Simulation summary

RbVBr3 [P63/mmc], neutral Rb vacancy, 30-atom cell | r²SCAN | total magnetic moment per cell 17 μB | largest on-site spin moment 2.532 μB
In3Ga3S2Se4 [P3m1], chlorine-for-selenium substitution (site 1 of 4), substituted fraction x = 1/12 | r2SCAN+D3(BJ) (remark: doubtful) | total magnetic moment per cell 0.365 μB | largest on-site spin moment 0.027 μB